{"compound": "Bi3As5", "space_group": "R3m, No. 160", "method": "PBEsol+D3(BJ)", "remark": "doubtful: it includes the strain energy of another functional's geometry", "ΔH_mix from the R-3m end members Bi and As [meV per atom]": 15.83}